Calculated properties

Task: estimate the RPBE + dilute-defect thermodynamics result for tetragonal Mo₅Si₃ (molybdenum silicide) (#140) (0.2 atomic percent excess molybdenum) (remark: the same calculation in r2SCAN missed its lab check on diffusion in compounds).
Answer: effective activation energy at 300 °C of diffusion by the Mo interstitial, formation plus migration (in the basal plane) 6.01 eV and effective activation energy at 300 °C of diffusion by the Si interstitial, formation plus migration (in the basal plane) 6.49 eV